crystal; space group; method; theoretical band gap [eV]
lepidocrocite (FeHO₂); Cmcm; r2SCAN+U; 2.28